DFT results

Formula; Space group; Method; Remark; Result
NaN5; Amm2; r²SCAN; -; cell volume per atom 13.7 Å^3/atom
InSn2Br5; I4/mcm; r²SCAN; -; "energy separation to the next band at the valence band maximum 0.26 eV; smallest splitting between the lowest and next conduction bands near the conduction band minimum 0.43 eV; minimum splitting between the top two valence bands near the VBM 0.10 eV; energy of the lowest opposite-spin conduction state above the conduction band minimum 0.00 eV; magnitude of the exchange splitting of the valence band edge 0.00 eV"
SnTaSe2; P-6m2; r2SCAN+rVV10; -; "solar absorptance of a flat surface 50 %; Q_LSP (−ε′/ε″) at 633 nm 0.13; R(633 nm) 51 %; luminous transmittance in daylight (10 nm film) 45 %; reflectance difference between polarizations at 633 nm 16 points; intermediate principal plasma energy normalized to the largest 1"
LiIn3Bi; R3m, #160; r2SCAN+rVV10, for the best-conducting or the mean polarisation; above a zero of ε1 at 0.76 eV that is too damped to count; energy of the first plasmon for the polarisation of highest conductivity or averaged over polarisations 11.45 eV